First-principles data

ZnNiSiO4 in Cmcm, No. 63
functional: r2SCAN+U
mean Zn Bader volume: 9.8 Å^3
mean Ni Bader volume: 8.8 Å^3
mean Si Bader volume: 2.8 Å^3
mean O Bader volume: 12.4 Å^3